With transition-state theory on r2SCAN+rVV10 (no better than guessing on published processes), we obtain for the initial uptake of MoO2Cl2 after the inhibitor acetylacetone (enol) (100 Pa; a full layer wherever it stays) on Mo(110) (bare) against a-Si3N4 terminated by NH2 at 4.3 per nm² and NH at 4.3 per nm² (P_prec = 10 Pa) (remark: this method missed its lab check on sticking probabilities; first steps on ideal surfaces, not a film's selectivity; one patch of a glass that a learned potential made; the limits are for a further step that takes 1 s or no time; the slab has a lower form; this approach missed its lab check on selectivity; uptake on Mo(110) is rough) a lower bound on the base-10 logarithm of the uptake rate on Mo(110) relative to Si3N4 at 550 °C of 15.1 and an upper limit of log10(R_Mo(110)/R_Si3N4) for uptake at 550 °C of 19.7.